Calculated properties

KNa2At3 (I4/mmm) by r2SCAN+rVV10 -> formation energy per atom -1.31 eV/atom
CoMn2FeN4 (I-4) by r²SCAN -> total magnetic moment per atom 0.12 μB per atom
Rb2NaScI6 (Fm-3m) by r2SCAN+rVV10 shifted to the HSE06 gap -> long-wavelength index of refraction 1.93, high-frequency dielectric constant 3.72, refractive index at a wavelength of 589 nm 2.01, V-number 14, direct optical absorption onset E_onset at 1 μm⁻¹ 3.49 eV, computed optical absorption onset relative to Eg 0.14 eV
FePd (Pmma) by r²SCAN -> zz component of the Fe electric-field-gradient tensor in its principal axis system -4.02 ×10²¹ V/m², iron electric field gradient (EFG) asymmetry parameter 0.43, zz component of the Pd electric-field-gradient tensor in its principal axis system -1.80 ×10²¹ V/m², palladium electric field gradient (EFG) asymmetry parameter 0.85, abs(CQ) for Pd 28.7 MHz, position of the highest-frequency peak in the palladium NQR spectrum 7.79 MHz